Computed values

| crystal | space group | system | theory | computed energy band gap [eV] |
|---|---|---|---|---|
| orthorhombic CSi2 | Imma | (100)-oriented surface, thickness t = 7.7 Å | GGA-PBEsol | 0.00 |
| tetragonal ZrGeO4 | I41/a | (001)-oriented surface, thickness t = 5.3 Å | HSE06@PBE | 5.56 |
| rhombohedral BaZrPI | R3m | (11-20)-oriented surface, thickness t = 4.1 Å | GGA-PBEsol | 0.00 |
| Ga2AlAs3 | P3m1 | (11-20) surface, 8.0 Å film | HSE06@PBE | 1.72 |